Computed values

Bi-doped Σ3 (111)[1-10] symmetric tilt grain boundary in bcc Mo, solute on the most highly compressed Mo site, 0.69 nm² of boundary per solute atom; DFT (r2SCAN) (remark: this method missed its lab check); solute segregation energy, referenced to a substitutional site in bulk Mo (negative values favour segregation) -0.53 eV